Computed values

MoFe3Ni12 (P4/mmm)
functional: HSE06
calculated band gap: 0.00 eV

tetragonal intermetallic TiRhPtSn (I-4m2)
functional: r2SCAN
reflectance (450 nm): 51 %
reflectance (550 nm): 54 %
reflectance (633 nm): 50 %
reflectance (650 nm): 49 %

tetragonal intermetallic BaMg4 (I4/mmm)
functional: r2SCAN
electrons per atom (filled shells, Ba 5p): 6.0
band centre from the Fermi level (filled shells, Ba 5p): -13.89 eV

rhombohedral Pr7SiBr12 (R-3)
functional: r2SCAN+rVV10
resistivity times mean free path along worst axis: 83.4 ×10⁻¹⁶ Ω m²

tetragonal Ba9Zn4N (barium zinc nitride) (I4/m)
functional: r2SCAN
elastic constant (C11): 28.4 GPa
elastic constant (C12): 9.7 GPa
elastic constant (C13): 11.2 GPa
elastic constant (C33): 31.9 GPa
elastic constant (C44): 11.4 GPa
elastic constant (C66): 2.4 GPa

tetragonal ordered Mg0.25Cd0.75Te (I-42m)
functional: HSE06
calculated least direct gap: 2.01 eV
calculated band gap with spin-orbit coupling: 1.72 eV
calculated least direct gap with spin-orbit coupling: 1.72 eV

K2MgPu3O12 (P-1)
functional: r2SCAN shifted to the HSE06 gap
refractive index at 589 nm (at 34° from b): 2.06
refractive index at 589 nm (at 53° from c): 2.18
refractive index at 589 nm (at 47° from a): 2.31

monoclinic C16H16N6O8 (C2)
functional: r2SCAN+rVV10
electrons per atom (filled shells, C 2p): 2.7
band centre from the valence band top (filled shells, C 2p): -4.89 eV
electrons per atom (filled shells, H 1s): 0.6
band centre from the valence band top (filled shells, H 1s): -6.29 eV
electrons per atom (filled shells, O 2p): 4.6
band centre from the valence band top (filled shells, O 2p): -3.33 eV